rev-vdW-DF2//r²SCAN+rVV10 predicts that the etch step CH3Cl(g) → CH3 (on 1 Si) + Cl (on 1 Si) (CH3Cl breaking its C-Cl bond) on bare Si(100), with buckled dimers (p(2×2)) (1.18 nm² cell) (remark: not checked against measurements) has an adsorption energy E_ads prior to reaction, with negative values for exothermic adsorption of -0.59 eV and a reaction energy relative to the separated reactants of -3.02 eV.
rev-vdW-DF2//r²SCAN+rVV10 predicts that the reaction O-H* + Hf(OMe)4 → O-Hf(OMe)3* + MeOH (first ligand exchange) on α-cristobalite SiO2(101) with 4.9 Q3 silanols (single Si-OH) per nm² (1.63 nm² supercell) (remark: not checked against measurements) has an E_ads of the unreacted molecule (negative = bound) of -1.24 eV, an energy change on going from the separated reactants to the separated products of -1.00 eV, a reaction energy excluding product desorption (separated reactants to adsorbed products) of -1.79 eV and a product desorption energy of 0.80 eV.